First-principles data

crystal; case; functional; central atom–ligand distance d(N–Br) [Å]; θ_Br-N-Br [degrees]
gaseous NBr3⁺; doublet, cation of: nitrogen tribromide; ωB97X-D3(BJ); 1.803; 120
gaseous NBr3; name: nitrogen tribromide; ωB97X-D3(BJ); 1.888; 109